* Li$_4$AgAuF$_{10}$ in Amm2, #38: PET-MAD-S 1.6 (machine-learned potential) (remark: doubtful: the cell and its end members may not have kept one structure) energy relative to the composition-weighted average of Li$_2$AgF$_5$ and Li$_2$AuF$_5$ in their Cmcm forms -2.499 meV/atom